First-principles data

Task: estimate the r²SCAN with half a core hole result for an O atom (neighbours Zn at 2.07 Å (which has 4 O), In at 2.12 Å (6 O), In at 2.15 Å (6 O), In at 2.17 Å (5 O)) in a-InGaZnO4 obtained at a quenching rate of 270 K ps⁻¹ (pristine, quenched model 5, 1 eV broadening, energies calibrated against the measured ZnO peak) (remark: such values missed their lab check; a learned potential made the glass).
Answer: onset of the O K-edge absorption (where the cross-section reaches 0.25 Mb) 531.63 eV, centroid of the O K-edge absorption (over 528 to 548 eV) 538.47 eV, peak energy of the O K-edge absorption (1st of 3 peaks) 533.7 eV, peak energy of the O K-edge absorption (2nd of 3 peaks) 535.2 eV and peak energy of the O K-edge absorption (3rd of 3 peaks) 539.8 eV

Task: estimate the optB88-vdW on rev-vdW-DF2 geometries result for an ordered monolayer of the alcohol C8H18O (R-OH → RO* + H*, R = octyl, H* on a surface anion) on bare (10-10)-oriented GaN surface (remark: this kind of calculation missed its lab check).
Answer: packing density with the lowest energy per molecule (out of 2.43, 3.04 and 4.06) 4.06 molecules/nm²

Task: estimate the r2SCAN meta-GGA result for a Zn atom (bonded to 4 O; 3.13 Å from the defect) at an O vacancy holding one H (charge +1; as H on metal; the missing O was bonded to 4 Zn; nearest metals Zn at 1.8 Å, Zn at 1.8 Å, Zn at 2.0 Å, Zn at 2.4 Å and Zn at 3.1 Å) in amorphous In-Zn oxide (In:Zn = 1:2) (remark: not checked against measurements; a learned potential made the glass; without the cell's charged background, about 0.2 eV higher per unit of positive charge; with the core hole its sign may differ).
Answer: initial-state Zn 1s binding-energy shift (relative to its element's mean in the defect-free film) 0.12 eV and initial-state Zn 1s binding-energy shift (relative to the same atom without the defect) -0.04 eV

Task: estimate the harmonic transition-state theory on RPBE//rev-vdW-DF2 result for the reaction Hf(cyclo[CCHCHCHCH])Cl3* → HfCl3* + cyclo[CCHCHCHCH]* on Si-terminated HfSi(210) (axes b < c < a) (remark: an adsorbate's ring lies on the surface, and has nearly left its metal; the saddle has no imaginary mode on a rigid slab).
Answer: log10 of the forward rate constant in s⁻¹ (200 °C) 11.8, log10 of the forward rate constant in s⁻¹ (300 °C) 12.0 and log10 of the forward rate constant in s⁻¹ (400 °C) 12.1

Task: estimate the r²SCAN ΔSCF on HSE06 geometries result for an O atom (bonded to 1 Ga at 1.80 Å and 2 Zn at 1.91 to 2.00 Å; 0.8 Å from the defect's centre; 2.6 Å into the amorphous InGaZn4O7 from the interface) at an O vacancy (charge +2; 2.0 Å into the amorphous InGaZn4O7 from the interface) in a stack of a-HfO2/a-InGaZn4O7 stack (remark: atoms' shifts narrowly missed their lab check; one small model of the interface; includes a wider rearrangement of the stack; atoms move off their sites).
Answer: core-level O 1s binding-energy shift (relative to the same atom without the defect) 0.31 eV

Task: estimate the rev-vdW-DF2 result for the reaction SiH3CH3* → SiH2CH3* + H* on Si-terminated CoSi2(111) precovered with 1.3 iPr-amd per nm² (1.49 nm² cell, iPr-amd: N,N'-diisopropylacetamidinate) (remark: this method missed its lab check on clean surfaces' barriers; the clean surface's cell may differ in width; it binds differently on the clean surface).
Answer: energy of the transition state less that on the clean surface, both relative to the gas 0.32 eV

Q: What does r²SCAN+rVV10 give for a Zr atom (bonded to 3 N, H and 2 C, and to W of the surface) of intact adsorbed ZrCp(NMe2)3 on clean W(110) (adsorption density 0.88 nm⁻²) (remark: partly dissociated, with a bond stretched by over 18%)?
A: The height above the adsorbate-free surface's top heavy atom is 2.6 Å.

Task: estimate the rev-vdW-DF2//r²SCAN+rVV10 result for the reaction N(surface) + 1/2 O2(g) → O(surface) + 1/2 N2(g) on initially pristine NbN (100), with 7.7 N per nm² replaced by O (0.78 nm² surface cell) (remark: not checked against measurements; a rebuilt layer, which a real surface needn't reach).
Answer: mean reaction energy (from zero up to this coverage) -1.86 eV

Q: What does DD-PBE0 on HSE06 geometries give for a Mo substitutional on Al (Mo_{Al}) in wurtzite aluminium nitride (P6_3mc) (charge -1, spin 2, about C1 symmetry, nucleus: Mo with 4 N at 2.11 to 2.18 Å, part of the defect and with the most spin)?
A: The net spin on the atom (in its Voronoi cell) is 2.859 electrons.

Task: estimate the r²SCAN molecular dynamics result for one impact of a neutral 25 eV Ar atom on hydrogen-terminated silicon (110) surface with one H on each topmost atom (incident along the surface normal, on a trajectory passing 1.30 Å from the H atom 1.2 Å above the top and 1.31 Å from the Si atom at the top, substrate at 0 K, depth measured down from the topmost host atom, negative above it) (remark: one trajectory, not a mean).
Answer: gain in potential energy (at 42.4 fs) 8.51 eV, gain in potential energy (at 50.9 fs) 10.02 eV, gain in potential energy (at 61.2 fs) 15.15 eV, gain in potential energy (at 102.8 fs) 18.16 eV, gain in potential energy (at 207.5 fs) 16.93 eV and gain in potential energy (at 304.3 fs) 12.85 eV

Q: What does TASK give for interstitial O near the interface of Al2O3 on cation-terminated In0.5Ga0.5As(001) (6.0 Å into the In0.5Ga0.5As from interface 2, the lower cation-terminated (001) face of In0.5Ga0.5As against Al2O3, bonded to 1 As + 1 Ga + 1 In at charge +2, bonded to 2 Ga + 2 In at charge -2) (remark: one site in one model; shallow levels aren't counted)?
A: The stable charge across the gap of In0.5Ga0.5As is 0.00 e.

Task: estimate the ωB97M-V//r²SCAN+rVV10 result for the ligand transfer F* + SiBr(CH3)3 → Br* + SiF(CH3)3, which hands Br to a top Si atom (originally bonded to 3 O and 1 F) on α-cristobalite SiO2(101) slab with a surface concentration of 4.9 F atoms per nm² (1.63 nm² surface cell) (remark: not checked against measurements).
Answer: adsorption energy before reaction (negative if bound) -0.47 eV, reaction energy (from the separated reactants to the separated products) 0.16 eV, reaction energy (from the separated reactants to the adsorbed products, before desorption) -0.18 eV and desorption energy of the gaseous product 0.34 eV

Task: estimate the PBE0-D3(BJ)//ωB97X-D3(BJ) result for the gas-phase protolysis Sc(NH2)Br2 + NH3 → Sc(NH2)2Br + HBr (remark: the same calculation in ωB97M-V missed its lab check on transition metals' reaction enthalpies).
Answer: reaction enthalpy at 298 K 110.2 kJ/mol

Task: estimate the r2SCAN meta-GGA result for sodium in place of an tungsten atom in amorphous W39Si23N38 (averaged over the different sites) (remark: a learned potential made the glass).
Answer: Bader charge of Na 0.79 e, Bader volume of Na 7.0 Å³, magnetic moment of Na 0 μB and distance from Na to its nearest atom 2.21 Å

Q: What does rev-vdW-DF2 give for H* on Mo(110) with 5.3 pre-adsorbed I* per nm² (surface cell area 1.12 nm²)?
A: The shortest bond from adsorbate H to surface Mo is 1.88 Å.

Q: What does GGA-PBEsol give for potassium-doped HfO2 in the polar Pca2_1 phase, K on 6.25% of cation sites with compensating V_O on 4.69% of O sites (unstressed, one Hf30K2O61 special quasi-random structure, single-domain, long axis labelled 1, positive 3 along the polarization relative to the fluorite parent phase) (remark: not checked against measurements; the polar phase is strongly distorted)?
A: The elastic constant C44 is 69 GPa, the elastic constant C55 is 71 GPa and the elastic constant C66 is 81 GPa.